Calculated properties

According to PBE0-D3(BJ)/SMD//B3LYP-D4, the wet-etch step in which aqueous HF<sub>2</sub>⁻ breaks the Si-H bond of the silicon model cluster SiH(SiH<sub>3</sub>)F-H (associative pathway, 3 additional explicit waters, etchant concentration 1 mol/L) (remark: this method missed its lab check; the change with temperature is unreliable) has a log10 of the Eyring rate per bond in s⁻¹ (80 °C, 1 mol/L of etchant) of 4.0.
At the r2SCAN-D4/SMD//B3LYP-D4 level, the aqueous cleavage of the Ge-H bond of Ge(GeH3)(SiH3)2-H (a cluster model of SiGe) by OH⁻ (3 further explicit waters, etchant at 1 mol/L, direct path with no adduct) (remark: this method missed its lab check; the change with temperature is unreliable; ωB97M-V's barriers for Ge and SiGe are far above those from measured etch rates) shows a log10 of the Eyring rate per bond in s⁻¹ (80 °C, 1 mol/L of etchant) of -6.5.
At the LC-ωPBE-D3(BJ)/SMD//B3LYP-D4 level, Si–N bond cleavage in Si(CH<sub>2</sub>SiH<sub>3</sub>)(OH)<sub>2</sub>-NHSiH<sub>3</sub> (SiCN cluster model) by HF with HCl in aqueous solution (3 extra explicit H2O, [preassociated etchant] = 1 M, associative mechanism) (remark: this method missed its lab check; the change with temperature is unreliable; ωB97M-V's Si-N barriers are far below those from measured etch rates) shows a log10 of the Eyring rate per bond in s⁻¹ (80 °C, 1 mol/L of preassociated etchant) of 7.3.
According to PBE0-D3(BJ)/SMD//B3LYP-D4, Si-Si bond cleavage in Si(SiH<sub>3</sub>)F<sub>2</sub>-SiH<sub>3</sub> (a cluster model of silicon) by F⁻ in aqueous solution (associative pathway, 6 additional explicit waters, etchant concentration 1 mol/L) (remark: this method missed its lab check; the change with temperature is unreliable) has a log10 of the Eyring rate per bond in s⁻¹ (80 °C, 1 mol/L of etchant) of 3.0.
At the ωB97M-V/C-PCM//B3LYP-D4 level, the aqueous cleavage of the Ge-O bond of Ge(OH)F2-OSiH3 (a cluster model of SiGe's oxide) by acid hydrolysis with H3O⁺ (3 further explicit waters, etchant at 1 mol/L, associative path) (remark: this method missed its lab check; the change with temperature is unreliable; probably too high, as the hydronium must stay beside the bond) shows a log10 of the Eyring rate per bond in s⁻¹ (80 °C, 1 mol/L of etchant) of 1.3 and a log10 of the Eyring rate per bond in s⁻¹ (160 °C, 1 mol/L of etchant) of 1.3.
At the r2SCAN-D4/SMD//B3LYP-D4 level, the Ti-O bond-breaking reaction in wet etching of Ti silicate by aqueous HF (cluster model Ti(OH)<sub>3</sub>-OSi(OH)<sub>3</sub>) (with 3 extra explicit water molecules and 1 M etchant, route where the new group first attaches to the metal) (remark: this method missed its lab check; the change with temperature is unreliable; the metal has fewer neighbors than in many solids, so may react far more easily than its film; the metal may hold too few waters; ωB97M-V's barriers on metals are below measured ones; forms with a further bridge, which can be much lower, were left out) shows a log10 of the Eyring rate per bond in s⁻¹ (80 °C, 1 mol/L of etchant) of 6.1.
According to r2SCAN-D4/SMD//B3LYP-D4, the aqueous oxidation of the Si-H bond of Si(OH)3-H by peracetic acid with HF (1 mol dm⁻³ preassociated etchant, 3 further water molecules treated explicitly, oxidation in more than one elementary step) (remark: this method missed its lab check; the change with temperature is unreliable) has a log10 of the Eyring rate per bond in s⁻¹ (80 °C, 1 mol/L of preassociated etchant) of 3.3.
At the r2SCAN-D4/SMD//B3LYP-D4 level, the aqueous cleavage of the Ti-N bond of Ti(OOH)(OH)2-NHTi(OH)3 (a cluster model of titanium nitride in peroxide) by water (hydrolytic cleavage in neat water with 3 additional explicit waters) (remark: this method missed its lab check; the change with temperature is unreliable; the metal has fewer neighbors than in many solids, so may react far more easily than its film; the metal may hold too few waters; ωB97M-V's barriers on metals are below measured ones; forms with a further bridge, which can be much lower, were left out) shows a log10 of the Eyring rate per bond in s⁻¹ (80 °C, in pure water) of 10.5.
At the ωB97M-V/C-PCM//B3LYP-D4 level, the aqueous cleavage of the Ge-H bond of GeH2(SiH3)-H (a cluster model of SiGe) by F⁻ (3 further explicit waters, etchant at 1 mol/L, direct path with no adduct) (remark: this method missed its lab check; the change with temperature is unreliable; ωB97M-V's barriers for Ge and SiGe are far above those from measured etch rates) shows a log10 of the Eyring rate per bond in s⁻¹ (80 °C, 1 mol/L of etchant) of -13.1.
At the LC-ωPBE-D3(BJ)/SMD//B3LYP-D4 level, the aqueous Si(OH)F<sub>2</sub>-OSiH<sub>3</sub> + H<sub>3</sub>PO<sub>4</sub> reaction (Si–O cleavage, SiO<sub>2</sub> cluster model) (no further explicit waters, etchant at 1 mol/L, associative path) (remark: this method missed its lab check; the change with temperature is unreliable) shows a log10 of the Eyring rate per bond in s⁻¹ (80 °C, 1 mol/L of etchant) of 3.4 and a log10 of the Eyring rate per bond in s⁻¹ (160 °C, 1 mol/L of etchant) of 3.5.
According to LC-ωPBE-D3(BJ)/SMD//B3LYP-D4, the hydrolysis of the Si–Br bond in Si(SiH<sub>3</sub>)<sub>3</sub>–Br (a cluster model of halogen-etched silicon) in aqueous solution (associative mechanism, in pure water, 2 extra water molecules treated explicitly) (remark: this method missed its lab check; the change with temperature is unreliable; rough, as its top isn't a saddle) has a log10 of the Eyring rate per bond in s⁻¹ (80 °C, in pure water) of 7.7 and a log10 of the Eyring rate per bond in s⁻¹ (160 °C, in pure water) of 7.3.
According to PBE0-D3(BJ)/SMD//B3LYP-D4, the aqueous cleavage of the Ge-Ge bond of Ge(OGeH3)2(GeH3)-GeH3 (a cluster model of germanium under its native oxide) by F⁻ (3 further explicit waters, etchant at 1 mol/L, direct path with no adduct) (remark: this method missed its lab check; the change with temperature is unreliable; ωB97M-V's barriers for Ge and SiGe are far above those from measured etch rates) has a log10 of the Eyring rate per bond in s⁻¹ (80 °C, 1 mol/L of etchant) of -7.5.
According to LC-ωPBE-D3(BJ)/SMD//B3LYP-D4, the reaction in water in which ClO⁻ oxidizes the Ge-H bond of Ge(SiH<sub>3</sub>)<sub>3</sub>-H (a molecular model of SiGe) (extra explicit H2O: 3, etchant: 1 mol/L, mechanism: one-step oxidation) (remark: this method missed its lab check; the change with temperature is unreliable; B3LYP-D4 and ωB97M-V disagree, so the saddle may be misplaced; only the oxidant's O transfer was searched, and its Cl transfer may be much faster; ωB97M-V's barriers for Ge and SiGe are far above those from measured etch rates) has a log10 of the Eyring rate per bond in s⁻¹ (80 °C, 1 mol/L of etchant) of -8.5.
At the PBE0-D3(BJ)/SMD//B3LYP-D4 level, HF/H<sub>3</sub>O⁺-mediated cleavage of the Zr–N bond in aqueous solution (oxidised zirconium nitride surface modelled as a ZrF<sub>3</sub>-NHZr(OH)<sub>3</sub> cluster) (reactants plus 3 explicit H2O, preformed etchant complex conc. 1 M, incoming group attaches to the metal first) (remark: this method missed its lab check; the change with temperature is unreliable; the metal has fewer neighbors than in many solids, so may react far more easily than its film; the metal may hold too few waters; ωB97M-V's barriers on metals are below measured ones; forms with a further bridge, which can be much lower, were left out) shows a log10 of the Eyring rate per bond in s⁻¹ (80 °C, 1 mol/L of preassociated etchant) of 5.1.
At the LC-ωPBE-D3(BJ)/SMD//B3LYP-D4 level, the aqueous cleavage of the Si-Si bond of Si(NH2)3-SiH3 (a cluster model of silicon-rich nitride) by water (associative mechanism, in pure water, 3 extra water molecules treated explicitly) (remark: this method missed its lab check; the change with temperature is unreliable) shows a log10 of the Eyring rate per bond in s⁻¹ (80 °C, in pure water) of 0.5 and a log10 of the Eyring rate per bond in s⁻¹ (160 °C, in pure water) of 1.8.
According to PBE0-D3(BJ)/SMD//B3LYP-D4, Si-H bond cleavage in SiH-H on the edge of a 10-atom silicon cage cluster, H-capped as on a (100) surface, by aqueous NH<sub>2</sub>O⁻ (associative pathway, 3 additional explicit waters, etchant concentration 1 mol/L) (remark: this method missed its lab check; the change with temperature is unreliable) has a log10 of the Eyring rate per bond in s⁻¹ (80 °C, 1 mol/L of etchant) of 1.5.
At the ωB97M-V/C-PCM//B3LYP-D4 level, the aqueous cleavage of the Ge-H bond of GeH<sub>3</sub>-H by HF with H<sub>3</sub>O⁺ (extra explicit H2O: 3, etchant: 1 mol/L, preassociated, pathway: direct, no adduct) (remark: this method missed its lab check; the change with temperature is unreliable; ωB97M-V's barriers for Ge and SiGe are far above those from measured etch rates) shows a log10 of the Eyring rate per bond in s⁻¹ (80 °C, 1 mol/L of preassociated etchant) of -9.2.
According to r2SCAN-D4/SMD//B3LYP-D4, the aqueous TiF<sub>3</sub>-OTi(OH)<sub>3</sub> + HF reaction (Ti–O cleavage, TiO<sub>2</sub> cluster model) (with 3 extra explicit water molecules and 1 M etchant, route where the new group first attaches to the metal) (remark: this method missed its lab check; the metal has fewer neighbors than in many solids, so may react far more easily than its film; the metal may hold too few waters; ωB97M-V's barriers on metals are below measured ones; forms with a further bridge, which can be much lower, were left out) has a log10 of the Eyring rate per bond in s⁻¹ (25 °C, 1 mol/L of etchant) of 3.6.
At the LC-ωPBE-D3(BJ)/SMD//B3LYP-D4 level, HF<sub>2</sub>⁻-mediated Al–N bond breaking with NH<sub>4</sub>⁺ participation in the AlN model compound Al(OH)<sub>2</sub>(H<sub>2</sub>O)-NHAl(OH)<sub>2</sub>(H<sub>2</sub>O) in water (reactants plus 3 explicit H2O, preformed etchant complex conc. 1 M, incoming group attaches to the metal first) (remark: this method missed its lab check; the change with temperature is unreliable; the metal has fewer neighbors than in many solids, so may react far more easily than its film; the metal may hold too few waters; ωB97M-V's barriers on metals are below measured ones; forms with a further bridge, which can be much lower, were left out) shows a log10 of the Eyring rate per bond in s⁻¹ (80 °C, 1 mol/L of preassociated etchant) of 5.4.
At the LC-ωPBE-D3(BJ)/SMD//B3LYP-D4 level, the aqueous cleavage of the Sn-N bond of SnF3-NHSn(OH)3 (a cluster model of the oxidised surface of a nitride of Sn) by HF with H3O⁺ (3 further explicit waters, etchant at 1 mol/L, its parts already together, a path on which the metal first binds the new group) (remark: this method missed its lab check; the change with temperature is unreliable; the metal has fewer neighbors than in many solids, so may react far more easily than its film; the metal may hold too few waters; ωB97M-V's barriers on metals are below measured ones; forms with a further bridge, which can be much lower, were left out) shows a log10 of the Eyring rate per bond in s⁻¹ (80 °C, 1 mol/L of preassociated etchant) of -1.5.
At the ωB97M-V/C-PCM//B3LYP-D4 level, the breaking of the Ti-O bond in a cluster model of TiO<sub>2</sub>, Ti(OH)F<sub>2</sub>-OTi(OH)<sub>3</sub>, on reaction with F⁻ in the aqueous phase (with 3 extra explicit water molecules and 1 M etchant, route where the new group first attaches to the metal) (remark: this method missed its lab check; the change with temperature is unreliable; the metal has fewer neighbors than in many solids, so may react far more easily than its film; the metal may hold too few waters; ωB97M-V's barriers on metals are below measured ones; forms with a further bridge, which can be much lower, were left out) shows a log10 of the Eyring rate per bond in s⁻¹ (80 °C, 1 mol/L of etchant) of 4.8.
At the r2SCAN-D4/SMD//B3LYP-D4 level, SiH(SiH<sub>3</sub>)(OH)-SiH<sub>3</sub> + H<sub>2</sub>O<sub>2</sub> + F⁻ in water, oxidation at the Si-Si bond (cluster model of silicon) (1 mol dm⁻³ preassociated etchant, 3 further water molecules treated explicitly, oxidation in more than one elementary step) (remark: this method missed its lab check; the change with temperature is unreliable) shows a log10 of the Eyring rate per bond in s⁻¹ (80 °C, 1 mol/L of preassociated etchant) of 2.6.
At the r2SCAN-D4/SMD//B3LYP-D4 level, Si-Si scission by OH⁻(aq) (Si model cluster: SiH<sub>2</sub>(SiH<sub>3</sub>)-SiH<sub>3</sub>) (no further explicit waters, etchant at 1 mol/L, associative path) (remark: this method missed its lab check; the change with temperature is unreliable; with so few waters the barrier may be far off) shows a log10 of the Eyring rate per bond in s⁻¹ (80 °C, 1 mol/L of etchant) of 8.2.
At the PBE0-D3(BJ)/SMD//B3LYP-D4 level, the aqueous cleavage of the Si-As bond of SiF3-AsH2 (a cluster model of arsenic-doped silicon) by F⁻ (associative pathway, 3 additional explicit waters, etchant concentration 1 mol/L) (remark: this method missed its lab check; the change with temperature is unreliable) shows a log10 of the Eyring rate per bond in s⁻¹ (80 °C, 1 mol/L of etchant) of 5.0.
According to r2SCAN-D4/SMD//B3LYP-D4, the aqueous Si(OH)<sub>2</sub>F-OSiH<sub>3</sub> + H<sub>3</sub>PO<sub>4</sub> reaction (Si–O cleavage, SiO<sub>2</sub> cluster model) (associative pathway, 6 additional explicit waters, etchant concentration 1 mol/L) (remark: this method missed its lab check; the change with temperature is unreliable) has a log10 of the Eyring rate per bond in s⁻¹ (80 °C, 1 mol/L of etchant) of 2.8 and a log10 of the Eyring rate per bond in s⁻¹ (160 °C, 1 mol/L of etchant) of 2.6.
According to DLPNO-CCSD(T)/CBS//B3LYP-D4 plus ωB97M-V/SMD solvation, H<sub>3</sub>O⁺-mediated Si–O bond hydrolysis in Si(OSiH<sub>3</sub>)(OH)<sub>2</sub>–OH (SiO<sub>2</sub> cluster model) in aqueous solution (associative pathway, 3 additional explicit waters, etchant concentration 1 mol/L) (remark: this method missed its lab check; the change with temperature is unreliable; probably too high, as the hydronium must stay beside the bond) has a log10 of the Eyring rate per bond in s⁻¹ (80 °C, 1 mol/L of etchant) of -0.2 and a log10 of the Eyring rate per bond in s⁻¹ (160 °C, 1 mol/L of etchant) of 0.3.
At the ωB97M-V/C-PCM//B3LYP-D4 level, the aqueous cleavage of the Sn-O bond of Sn(OH)3-OIn(OH)2(H2O) (a cluster model of an oxide of In, Ga, Zn or Sn, such as IGZO or ITO) by acid hydrolysis with H3O⁺ (extra explicit H2O: 3, etchant: 1 mol/L, reaction type: hydrolysis) (remark: this method missed its lab check; the change with temperature is unreliable; the metal has fewer neighbors than in many solids, so may react far more easily than its film; the metal may hold too few waters; ωB97M-V's barriers on metals are below measured ones; forms with a further bridge, which can be much lower, were left out) shows a log10 of the Eyring rate per bond in s⁻¹ (80 °C, 1 mol/L of etchant) of 4.7 and a log10 of the Eyring rate per bond in s⁻¹ (160 °C, 1 mol/L of etchant) of 6.1.
At the PBE0-D3(BJ)/SMD//B3LYP-D4 level, the aqueous cleavage of the Al-Sb bond of Al(OH)2(H2O)-SbH2 (a cluster model of AlSb) by acid hydrolysis with H3O⁺ (3 further explicit waters, etchant at 1 mol/L, hydrolysis) (remark: this method missed its lab check; the change with temperature is unreliable; the metal has fewer neighbors than in many solids, so may react far more easily than its film; the metal may hold too few waters; ωB97M-V's barriers on metals are below measured ones) shows a log10 of the Eyring rate per bond in s⁻¹ (80 °C, 1 mol/L of etchant) of 6.6 and a log10 of the Eyring rate per bond in s⁻¹ (160 °C, 1 mol/L of etchant) of 6.8.
At the r2SCAN-D4/SMD//B3LYP-D4 level, the aqueous Ga(OH)<sub>2</sub>(H<sub>2</sub>O)-OGa(OH)<sub>2</sub>(H<sub>2</sub>O) + H<sub>2</sub>SO<sub>4</sub> reaction (Ga–O cleavage, Ga<sub>2</sub>O<sub>3</sub> cluster model) (reactants plus 3 explicit H2O, preformed etchant complex conc. 1 M, incoming group attaches to the metal first) (remark: this method missed its lab check; the change with temperature is unreliable; the metal has fewer neighbors than in many solids, so may react far more easily than its film; the metal may hold too few waters; ωB97M-V's barriers on metals are below measured ones; forms with a further bridge, which can be much lower, were left out) shows a log10 of the Eyring rate per bond in s⁻¹ (80 °C, 1 mol/L of preassociated etchant) of 5.1 and a log10 of the Eyring rate per bond in s⁻¹ (160 °C, 1 mol/L of preassociated etchant) of 6.5.
At the DLPNO-CCSD(T)/CBS//B3LYP-D4 plus ωB97M-V/SMD solvation level, aqueous Si–Si bond cleavage in SiH<sub>2</sub>(OH)-SiH<sub>3</sub> (a cluster model of silicon) by H2O with the assistance of NH<sub>3</sub> (associative pathway, 3 additional explicit waters, etchant concentration 1 mol/L) (remark: this method missed its lab check; the change with temperature is unreliable) shows a log10 of the Eyring rate per bond in s⁻¹ (80 °C, 1 mol/L of etchant) of 2.0.
At the ωB97M-V/C-PCM//B3LYP-D4 level, the reaction SiF<sub>3</sub>-Si(OH)<sub>3</sub> + H2O (Si-Si cleavage, aqueous, Si cluster model) (associative mechanism, in pure water, 3 extra water molecules treated explicitly) (remark: this method missed its lab check; the change with temperature is unreliable) shows a log10 of the Eyring rate per bond in s⁻¹ (80 °C, in pure water) of -2.3 and a log10 of the Eyring rate per bond in s⁻¹ (160 °C, in pure water) of -1.2.
At the ωB97M-V/C-PCM//B3LYP-D4 level, the breaking of the W-O bond in a cluster model of WO<sub>3</sub>, WO<sub>2</sub>(OH)-OWO<sub>2</sub>OH, on reaction with Cl⁻ in the aqueous phase (with 3 extra explicit water molecules and 1 M etchant, route where the new group first attaches to the metal) (remark: this method missed its lab check; the change with temperature is unreliable; rough, as its top isn't a saddle; the metal has fewer neighbors than in many solids, so may react far more easily than its film; the metal may hold too few waters; ωB97M-V's barriers on metals are below measured ones; forms with a further bridge, which can be much lower, were left out) shows a log10 of the Eyring rate per bond in s⁻¹ (80 °C, 1 mol/L of etchant) of 4.5.